Within HSE06, hafnium at the yttrium position in cubic yttrium(III) oxide (charge 0, spin 1/2, on the Y site with 6 O at a mean 2.28 Å, about C1 symmetry, nucleus: O with 4 Y at 2.22 to 2.29 Å, 2.24 Å from the atom with the most spin) is found to have a ¹⁷O isotropic hyperfine coupling constant of -15.3 MHz, a ¹⁷O dipolar hyperfine coupling T (A∥ = a_iso + 2T) of -3.57 MHz, an oxygen-17 quadrupole coupling constant (QCC) of -0.85 MHz, an electric field gradient asymmetry parameter of 0.85, a N↑ − N↓ in the atom's Voronoi cell of 0.066 electrons and a l = 0 projected spin population in the atom's PAW sphere of 0.002 electrons. Within HSE06, carbon at the oxygen position neighboring lanthanum at the hafnium position in baddeleyite-type hafnium dioxide (charge +2, spin 1/2, on the O site with 3 Hf at a mean 2.08 Å, about C1 symmetry, nucleus: O with 3 Hf at 2.05 to 2.21 Å and 1 La at 2.44 Å, 2.94 Å from the atom with the most spin) is found to have a ¹⁷O isotropic hyperfine coupling constant of -8.22 MHz, a ¹⁷O dipolar hyperfine coupling T (A∥ = a_iso + 2T) of -3.22 MHz, an oxygen-17 quadrupole coupling constant (QCC) of 0.59 MHz, an electric field gradient asymmetry parameter of 0.24, a N↑ − N↓ in the atom's Voronoi cell of 0.028 electrons and a l = 0 projected spin population in the atom's PAW sphere of 0.001 electrons.